Simulation summary

CrVO4 (Cmmm) (-1% uniaxial strain along [001]) was studied in DFT (PBE), where its net moment equals 0.50 μB/atom.
MnNi2Au (Pmm2) was studied in r2SCAN meta-GGA, where its net moment equals 1.33 μB/atom.
Within DFT (PBE), VO2 (Pmc21) (at 3 GPa) (remark: not the ground state; doubtful: the cells may differ in a second way, such as a distortion that only some of them made, so their differences needn't come from the stated change) is found to have a net moment of 0.02 μB/atom.
Within LDA (VWN), MnTe (P63/mmc) (+2.25% shear deformation between [0001] and [1-100]) is found to have a net moment of 0.00 μB/atom.
Within DFT-LDA, PaCl4 (I41/amd) (on the lattice of PaBr4) is found to have a net moment of 0.20 μB/atom.
Ti2WHfO8 (Imm2) ([010] axis strained uniaxially by -2.4%) was studied in WC, where its net moment equals 0.16 μB/atom.
Within DFT (PBE), CaTiCo10 (P6/mmm) (-1.5% biaxial strain in the (0001) plane) (remark: doubtful) is found to have a net moment of 1.14 μB/atom.
MnNa3K6Sb4 (P63/mmc) was studied in DFT (PBE), where its net moment equals 0.00 μB/atom.
MnCuO2 (P4/mmm) was studied in DFT (PBE), where its net moment equals 0.00 μB/atom.
Within PBE+U, Nb2Cr2Co2O9 (Cc) is found to have a net moment of 0.93 μB/atom.
Within rSCAN, Ta3MnLi2O8 (R3m) (ε = +3% along [0001], all other strain components zero) is found to have a net moment of 0.33 μB/atom.
Within r2SCAN meta-GGA, Eu2CrMnBi4 (Imm2) is found to have a net moment of 0.05 μB/atom.
Within BLYP, CuAuO2 (R-3m) (at 8 GPa) (remark: doubtful: the run may have ended in a false, metastable or unconverged electronic or spin state) is found to have a net moment of 0.00 μB/atom.
FeSnF4 (Cmmm) was studied in DFT (PBE), where its net moment equals 0.67 μB/atom.
Ni6BiPO12 (F-43m) was studied in r2SCAN meta-GGA, where its net moment equals 0.50 μB/atom.
V3NiKO9 (R3) was studied in r2SCAN meta-GGA, where its net moment equals 0.14 μB/atom.